Simulation summary

DFT-r2SCAN predicts that monoclinic HfTaTiVSi₈ in No. 8 (remark: doubtful: it includes the strain energy of another functional's geometry) has a formation energy referenced to the Cm phases of Hf₂TiVSi₈ and Ta₂TiVSi₈ of 0.447 meV per atom.